Q: What does PET-OMat-S (machine-learned potential) give for Mg2Zn2Se3Te (P3m1) (at the lattice parameters of Cd2Zn2Se3Te)?
A: The elastic constant C44 is 16.06 GPa, the Poisson's ratio (Hill average) is 0.282, the longitudinal speed of sound in a polycrystal is 3.884 km/s, the transverse speed of sound in a polycrystal is 2.140 km/s and the elastic Debye temperature is 233.2 K.

Q: What does vdW-DF3-opt2 give for As4GeS8 (F-43m)?
A: The elastic constant C44 is 11.47 GPa, the Poisson's ratio (Hill average) is 0.403, the longitudinal speed of sound in a polycrystal is 3.962 km/s, the transverse speed of sound in a polycrystal is 1.596 km/s and the elastic Debye temperature is 190.8 K.

Task: estimate the DFT (PBEsol) result for RuNiCu intermetallic (Imm2) (external pressure of 5 GPa).
Answer: density of states within about 0.2 eV of the Fermi level 1.462 states/eV per atom and mean Fermi velocity 2.096 10⁵ m/s

Q: What does r2SCAN+D3(BJ)-ATM+SOC give for YPd4Cu2Si (yttrium palladium copper silicide) (R-3m)?
A: The volume is 15.1 Å³/atom.

Task: estimate the rVV10 result for BaSbSe2F (P21/c).
Answer: bulk modulus 28 GPa

Task: estimate the DFT (PBEsol) result for YRuIr intermetallic (Imma) ((001)-plane biaxial strain: -3.6%).
Answer: energy relative to the unstrained cell 34.61 meV/atom and mean in-plane stress, positive in tension -9.119 GPa

Q: What does DFT-LDA give for NaAlSnPbO6 (R3)?
A: The calculated band gap is 1.06 eV.

Task: estimate the DFT-LDA result for TiFe2Cd (P4/mmm) (remark: doubtful).
Answer: net magnetic moment 0.65 μB/atom